Computed values

SnMg5Se4Te2 (P3m1) by PBEsol+D3 (remark: doubtful: it includes the strain energy of another functional's geometry) → formation energy -0.9 eV/atom
PdAuAg2Sn6 (P2), -0.8% uniaxial strain along [100] by PET-OMat-S (machine-learned potential) (remark: doubtful: it relaxed to a cell whose proportions differ from the given one's by over 8%) → energy relative to the unstrained cell 0.116 meV/atom, uniaxial stress, positive in tension -0.176 GPa